- Zr₃TiTa₆Si₈ (zirconium titanium tantalum silicide) [P1]: MACE-MPA-0 (machine-learned potential) heat of formation -0.8 eV/atom
- Ir-Rh compound IrRh [Pmmn]: r²SCAN D(E) averaged from about 0.4 eV below to about 0.4 eV above E_F 1.058 states/eV per atom
- In5Al3As4Sb4 [R3m], Te substituting for Sb (site 4 of 4), 1 in 12: r²SCAN unit cell dimension a 4.386 angstrom, cell parameter along the c axis 85.85 angstrom, avg. dopant–NN distance (4 neighbors) 2.825 angstrom, volume change per atom 0.743 %
- Cu₂GeS₂Se (010) surface [Imm2], 16.8 Å film: HISS ionization energy 5.5 eV
- spinel ZnGa₂O₄ [Fd-3m], W dopant on a Zn site, 1 in 4: GGA-PBEsol (remark: doubtful: the moment doesn't fit the electron count, so bands are partly filled on this k-mesh) total spin magnetic moment of the cell 3.208 μB, maximum atom-resolved spin moment 1.450 μB
- KGeTe₃ [P-1]: r²SCAN m_e* 0.57 m_0
- Mg-Pd-Au compound Mg₈PdAu₂ [Immm], (001) slab, 12.5 Å film: HSEsol work function φ 3.9 eV
- ScSeS (010) surface [P-1], 9.6 Å film: r²SCAN ionization energy 5.9 eV
- Zn₂OSe (110) surface [I-42d], 7.2 Å film: r²SCAN surface formation energy 0.6 J/m²
- Sc₃Al₃WO₁₂ (scandium aluminum tungsten oxide) [R3], neutral Al-site vacancy, 38-atom cell: GGA-PBEsol (remark: doubtful) theoretical widest band gap in the vicinity of the Fermi level 2.089 eV
- Sr₃Ga₂O₆ (strontium gallium oxide) [I4/mmm]: HSE theoretical band gap E_g 2.8 eV
- Yb₂Ni₄AsP₃ [Amm2]: GGA-PBEsol (remark: doubtful: it relaxed to a cell whose proportions differ from the given one's by over 8%) heat of formation -1.0 eV/atom
- Ca₂MoN₃ (calcium molybdenum nitride) [P-1], (001) slab, 11.8 Å film: GGA-PBEsol surface formation energy 0.9 J/m²
- MgCdZnS₃ (magnesium cadmium zinc sulfide) [Imm2], (100) slab, 7.9 Å film: HSE ionization energy 6.7 eV
- Nb-W-Mo compound NbW₂Mo₃ [Cmmm], neutral W-site vacancy, 36-atom cell: PBEsol+DMFT largest paramagnetic-state d-shell local moment at long times 0.094 μB, max. instantaneous d moment 1.766 μB
- TiZn3, (0001) film, about 8 Å thick, with Cd for the outermost Zn: HSE theoretical band gap E_g 0.0 eV
- beta-PbO₂, Re dopant on a Pb site, 1 in 8: HSE (remark: doubtful: it includes the strain energy of another functional's geometry) ΔE_sub -2.4 eV
- CsK₂CoO₂ (cesium potassium cobalt oxide) [I4/mmm], neutral interstitial Cs, 30-atom cell, from the pure elements: r²SCAN+rVV10 E_f 3.4 eV
- K2HgTe2 [C2/m]: MACE-MPA-0+D3(BJ) (machine-learned potential) (remark: without LO-TO splitting) highest phonon wavenumber at q = 0 (without LO–TO splitting) 200 cm⁻¹
- CsRb₂Na₁₅As₆ (cesium rubidium sodium arsenide) [P31m]: M11 absorption edge at α = 10 μm⁻¹ 4.871 eV, reflectance at 589 nm 10.95 %, index of refraction at 589 nm 1.989, extinction coefficient k at 589 nm 0.000, index of refraction at 193 nm 2.971, extinction coefficient k at 193 nm 1.095
- Co-Ni-Ag-Al compound Co₂NiAgAl₄ [Cmmm], (100) slab, 6.0 Å film: PET-OMat-S (machine-learned potential) surface formation energy 1.6 J/m²
- Ba₆PdN (barium palladium nitride) [C2/m]: GGA-PBEsol heat of formation -0.3 eV/atom
- PtNi2Cu3Al6 [I4mm], In substituting for Al (next to 6 Al, 2 Cu, 4 Ni and 2 Pt), 4.17% In: r²SCAN D(E) averaged from about 0.4 eV below to about 0.4 eV above E_F 0.267 states/eV per atom
- H₃OBr, 2D sheet: HSE (remark: doubtful) electron affinity χ 2.1 eV
- Mg4RhAg3 [P4/mmm]: r²SCAN density ρ 6.348 g cm⁻³, mean nearest-neighbor separation 2.791 angstrom, mean bond length at the Mg site for 14-fold coordination 3.000 angstrom
- NiAs-type MgTe (11-20) surface, 12.5 Å film: LDA ionization energy 5.9 eV
- CrB-type YSi [Cmcm], Sn substituting for Si, 1 in 16: mBEEF (remark: doubtful: it includes the strain energy of another functional's geometry) ΔE_sub 0.4 eV
- BaPb₂F₅I (100) surface [P4/nmm], 9.0 Å film: r²SCAN electron affinity χ 3.2 eV
- Ni-Au-Sn compound Ni₂AuSn [I4/mmm]: GGA-PBEsol D(E) averaged from about 0.2 eV below to about 0.2 eV above E_F 0.566 states/eV per atom, modulus of rigidity (Hill average) 44.12 GPa, Young's modulus E in the Hill approximation 122.0 GPa, C11 194.5 GPa, C12 164.3 GPa, C13 157.3 GPa
- Ti5NbCN5 [P3m1]: r²SCAN+D3(BJ) D(E) averaged from about 0.4 eV below to about 0.4 eV above E_F 0.362 states/eV per atom
- Zn-Ga-Al compound Zn₂Ga₃Al₆ [R-3m]: GGA-PBEsol D(E) averaged from about 0.4 eV below to about 0.4 eV above E_F 0.340 states/eV per atom
- Hf4ZrC5 [I4/m]: r²SCAN D(E) averaged from about 0.2 eV below to about 0.2 eV above E_F 0.117 states/eV per atom